DFT results

a-Al2O3 (7.2 OH/nm²), reaction O-[C3H9Si]* + GaMe3 → O-GaMe2* + [C3H9Si]Me (GaMe3 = trimethylgallium) at a full inhibitor layer of (dimethylamino)trimethylsilane (bound by SiMe3(NMe2) + H* → SiC3H9* + C2H7N; 2.7 per nm²), less one molecule per cell,, supercell area 1.11 nm², p_gas = 10 Pa
functional: transition-state theory on optB88-vdW//r²SCAN+rVV10
remark: not checked against measurements; an unconfirmed saddle; one patch of a glass that a learned potential made; the slab has a lower form; with estimated vibrations
log10 k_fwd (k_fwd in s⁻¹, adsorbed reactant) at 250 °C: -9.1

amorphous Si3N4 with 4.3×10¹⁴ cm⁻² NH2 and 4.3×10¹⁴ cm⁻² NH, reaction W(CO)6 → WC6O6* (in which the surface's Si-N bond parts), supercell area 1.16 nm², p_gas = 10 Pa
functional: transition-state theory on optB88-vdW//r²SCAN+rVV10
remark: r2SCAN+rVV10 missed its lab check on sticking probabilities; its edge-sharing tetrahedra may be unusually reactive; one patch of a glass that a learned potential made; the slab has a lower form
log10 k_fwd (k_fwd in s⁻¹, adsorbed reactant) at 250 °C: 0.2

Si(110), with one H on each top Si atom, reaction Si2H6 → SiH2(SiH3)* + H* (opening one of the surface's Si-Si bonds), 1.25 nm² cell, gas at 10 Pa
functional: transition-state theory on optB88-vdW//r²SCAN+rVV10
remark: r2SCAN+rVV10 missed its lab check on sticking probabilities; with estimated vibrations
log10 k_fwd (k_fwd in s⁻¹, adsorbed reactant) at 250 °C: -12.3

amorphous SiO2 with 4.1 OH per nm², reaction O-[C4H12NSi]* + MoCp2H2 → O-MoH(C5H5)2* + [C4H12NSi]H (MoCp2H2 = bis(cyclopentadienyl)dihydridomolybdenum) at a full inhibitor layer of bis(dimethylamino)dimethylsilane (bound by SiMe2(NMe2)2 + H* → SiC4H12N* + C2H7N; 2.1 per nm²), 1.45 nm² cell, gas at 10 Pa
functional: transition-state theory on HSE06-D3(BJ)//r²SCAN+rVV10
remark: not checked against measurements; from a constrained structure, not a true saddle; one patch of a glass that a learned potential made; the slab has a lower form; with estimated vibrations
log10 k_fwd (k_fwd in s⁻¹, adsorbed reactant) at 250 °C: -27.0

bare platinum(111), reaction Ru(tmm)(CO)3 → C7H5O3Ru* + H* (by C-H scission; Ru(tmm)(CO)3 = tricarbonyl(trimethylenemethane)ruthenium) at a full inhibitor layer of butanethiol (bound by BuSH → C4H9S* + ½ H2; 5.4 per nm²), supercell area 1.67 nm², p_gas = 10 Pa
functional: transition-state theory on optB88-vdW//r²SCAN+rVV10
remark: not checked against measurements; a surface atom is drawn up, over an unknown barrier; from a constrained structure, not a true saddle; with estimated vibrations
log10 k_fwd (k_fwd in s⁻¹, adsorbed reactant) at 250 °C: -29.1

clean (100)-oriented TiN surface, reaction AlMe2(OiPr) → AlMe2* + OiPr* (AlMe2(OiPr) = isopropoxodimethylaluminium), supercell area 1.16 nm², p_gas = 10 Pa
functional: transition-state theory on rev-vdW-DF2//r²SCAN+rVV10
remark: this method missed its lab check on sticking probabilities; with estimated vibrations
log10 k_fwd (k_fwd in s⁻¹, adsorbed reactant) at 250 °C: -6.4

bare molybdenum(110), reaction MoO2Cl2 → MoO2Cl* + Cl* at a full inhibitor layer of butanoic acid (bound by nPrCOOH → C4H7O* + O* + ½ H2; 3.9 per nm²), supercell area 1.54 nm², p_gas = 10 Pa
functional: transition-state theory on optB88-vdW//r²SCAN+rVV10
remark: not checked against measurements; a lower path may exist; from a constrained structure, not a true saddle; the inhibitors move aside, over an unknown barrier; the top may be a constrained point on the way into the layer; with estimated vibrations
log10 k_fwd (k_fwd in s⁻¹, adsorbed reactant) at 400 °C: 8.5

bare copper(111), reaction Ru(EtCp)2 → Ru(EtCp)* + EtCp* (Ru(EtCp)2 = bis(ethylcyclopentadienyl)ruthenium) at a full inhibitor layer of 3-hexyne (bound by hexyne → C6H9* + ½ H2; 2.7 per nm²), supercell area 1.48 nm², p_gas = 10 Pa
functional: transition-state theory on rev-vdW-DF2//r²SCAN+rVV10
remark: not checked against measurements; a surface atom is drawn up, over an unknown barrier; from a constrained structure, not a true saddle; with estimated vibrations
log10 k_fwd (k_fwd in s⁻¹, adsorbed reactant) at 250 °C: -20.4

bare ruthenium(0001), reaction Ta(NMe2)5 → Ta(NMe2)4* + NMe2* (Ta(NMe2)5 = pentakis(dimethylamido)tantalum) at a full inhibitor layer of butanethiol (bound by BuSH → C4H9S* + ½ H2; 5.7 per nm²), less one molecule per cell,, supercell area 1.57 nm², p_gas = 10 Pa
functional: transition-state theory on rev-vdW-DF2//r²SCAN+rVV10
remark: not checked against measurements; from a constrained structure, not a true saddle; with estimated vibrations
log10 k_fwd (k_fwd in s⁻¹, adsorbed reactant) at 250 °C: -54.1

a-HfO2 (6.7 OH/nm²), reaction Si(nBu)(OH)3 → Si(nBu)(OH)2* + OH* (Si(nBu)(OH)3 = butyltrihydroxysilane), supercell area 1.19 nm², p_gas = 10 Pa
functional: transition-state theory on ωB97M-V//r²SCAN+rVV10
remark: r2SCAN+rVV10 missed its lab check on sticking probabilities; one patch of a glass that a learned potential made; other bonds change too; with estimated vibrations
log10 k_fwd (k_fwd in s⁻¹, adsorbed reactant) at 250 °C: 5.8

bare tungsten(110), reaction HfCp(NMe2)3 → Hf(C5H5)(NMe2)2* + NMe2* (HfCp(NMe2)3 = (cyclopentadienyl)tris(dimethylamido)hafnium) at a full inhibitor layer of 3-hexyne (bound by hexyne → C6H9* + ½ H2; 3.4 per nm²), supercell area 1.48 nm², p_gas = 10 Pa
functional: transition-state theory on rev-vdW-DF2//r²SCAN+rVV10
remark: not checked against measurements; from a constrained structure, not a true saddle; the inhibitors move aside, over an unknown barrier; with estimated vibrations
log10 k_fwd (k_fwd in s⁻¹, adsorbed reactant) at 250 °C: -37.8

a-TiO2 (4.1 OH/nm²), reaction [C5H5N]H* + HfCl4 → [C5H5N]HfCl3* + HCl at a full inhibitor layer of pyridine (bound by pyridine + H* → C5H6N*; 1.4 per nm²), supercell area 1.46 nm², p_gas = 10 Pa
functional: transition-state theory on ωB97M-V//r²SCAN+rVV10
remark: not checked against measurements; a lower path may exist; an unconfirmed saddle; one patch of a glass that a learned potential made; the reference layer relaxed to a lower form; with estimated vibrations
log10 k_fwd (k_fwd in s⁻¹, adsorbed reactant) at 250 °C: -3.5

Cu2O(100) with 5.6 bridging OH/nm² (model of native copper oxide), reaction Ru(C6H6)(chd) → Ru(C6H6)* + chd (Ru(C6H6)(chd) = (benzene)(1,3-cyclohexadiene)ruthenium), supercell area 1.43 nm², p_gas = 10 Pa
functional: transition-state theory on HSE06-D3(BJ)//r²SCAN+rVV10
remark: r2SCAN+rVV10 missed its lab check on sticking probabilities; a lower path may exist; from a constrained structure, not a true saddle; with estimated vibrations
log10 k_fwd (k_fwd in s⁻¹, adsorbed reactant) at 250 °C: -15.0